DFT results

| Formula | Space group | Theory | DOS within ~0.2 eV of E_F [states/eV per atom] | Average v_F [10⁵ m/s] |
|---|---|---|---|---|
| rock-salt ZrN | Fm-3m | AM05 | 0.324 | 10.41 |